Calculated properties

Within GGA-PBEsol, LuY2FeCo8 (space group R3m) is found to have a ΔE_f of -0.17 eV atom⁻¹. Within SG4, monoclinic HfSi2 (space group C2/c, monoclinic) is found to have a N(E) within ~0.4 eV of E_F of 0.263 states/eV per atom.